Simulation summary

We ran RPBE//rev-vdW-DF2 on the reaction RhF6* → RhF5* + F* on Si-terminated MnP-type RhSi(011) (axes b < a < c) precovered with 7.6 Cl per nm² (1.58 nm² cell) (remark: the layer rearranges into a higher form than its reference, and a lower one may exist; an adsorbed state may be short-lived; it may split as it lands) and found that its activation energy (Ea) relative to the adsorbed reactant state is 0.33 eV.